First-principles data

We ran r²SCAN+rVV10 on orthorhombic NiCoFeMn [Pmm2, orthorhombic] (remark: doubtful: it includes the strain energy of another functional's geometry) and found that its ΔHf is 0.11 eV per atom.
We ran PBE on monoclinic In₂YGdO₆ [Cm, monoclinic] and found that its ΔHf is -2.47 eV per atom.
We ran LDA on cubic CaF₂ [Fm3̄m, cubic] and found that its ΔHf is -4.22 eV per atom. When it is measured, the formation enthalpy is -1215 kJ/mol, or -4.1962 eV/atom (fluorite, 298.15 K).
When Ba3SrSi8 [R32] is calculated with PBE+D3 (remark: doubtful: it includes the strain energy of another functional's geometry), the ΔHf is -0.36 eV per atom.
We ran PBEsol on orthorhombic ordered Hf₀.₅Ti₀.₅VO₄ [Immm, orthorhombic] and found that its ΔHf is -2.86 eV per atom.
When monoclinic TaYCl₈ [P2, monoclinic] is calculated with SevenNet-l3i5+D3(BJ) (machine-learned potential), the ΔHf is -1.77 eV per atom.
When tetragonal CdP₂ [I4₁22, tetragonal] is calculated with PBEsol, the ΔHf is -0.11 eV per atom.
We ran SevenNet-0 (machine-learned potential) on a sheet of ordered Hf₀.₇₅Ti₀.₂₅S₂ and found that its ΔHf is -1.49 eV per atom.
When PbZnS2 [Cm] is calculated with r2SCAN (remark: doubtful: it includes the strain energy of another functional's geometry), the ΔHf is -0.62 eV per atom.
We ran PET-OMat-S+D3(BJ) (machine-learned potential) on a sheet of triclinic ReMnS₄ [P1̄, triclinic] (1-layer-thick film) and found that its ΔHf is -0.56 eV per atom.
When monoclinic ordered Hf₀.₅Zr₀.₅Se₂ [P2₁/m, monoclinic] is calculated with PBEsol (remark: doubtful: it includes the strain energy of another functional's geometry), the ΔHf is -1.33 eV per atom.
When Co3Ge2S2 [R-3m] is calculated with PET-OMat-S (machine-learned potential), the ΔHf is -0.29 eV per atom.
We ran PBE+D3(BJ) on orthorhombic HfGeTe₄ [Cmc2₁, orthorhombic] and found that its ΔHf is -0.47 eV per atom.
We ran LDA on cubic Pb₃ZrBa₄O₁₂ [Im3̄m, cubic] and found that its ΔHf is -2.47 eV per atom.
When alpha-ZrSi [Pnma, orthorhombic] is calculated with PBE (remark: doubtful: it includes the strain energy of another functional's geometry), the ΔHf is -0.96 eV per atom. Experiment gives it a formation enthalpy of -37 kcal/mol (FeB type, 298 K).
We ran PBE on 2H-GaP and found that its ΔHf is -0.42 eV per atom. Experimentally, GaP (cubic, F-43m) has a formation enthalpy of -102.5 kJ/mol (298 K).
We ran PET-OMat-S (machine-learned potential) on monoclinic Sn₂TiS₄Se₂ [C2/m, monoclinic] (remark: doubtful: it includes the strain energy of another functional's geometry) and found that its ΔHf is -0.58 eV per atom.
When tetragonal TiSrBaO₄ [I4mm, tetragonal] is calculated with PBEsol, the ΔHf is -3.12 eV per atom. In experiments on TiSrBaO4 (phase not stated), the formation enthalpy is -2276.1 kJ/mol.
We ran PBE on triclinic Si₆GeC₃Sn₂ [P1, triclinic] (remark: doubtful: it includes the strain energy of another functional's geometry) and found that its ΔHf is 0.42 eV per atom.
We ran PBEsol on monoclinic Cu₅Pt [C2/m, monoclinic] and found that its ΔHf is -0.07 eV per atom.
We ran PET-OMAD-S (machine-learned potential) on half-Heusler SnAuSc [F4̄3m, cubic] and found that its ΔHf is -0.83 eV per atom.
We ran PBE on a sheet of GaIn₄AlSe₆ and found that its ΔHf is -0.56 eV per atom.
We ran MACE-MPA-0 (machine-learned potential) on monoclinic TiSn₂SiO₈ [Pm, monoclinic] and found that its ΔHf is -2.31 eV per atom.
We ran MACE-MPA-0 (machine-learned potential) on In2AlGaO6 [Pm] and found that its ΔHf is -2.14 eV per atom.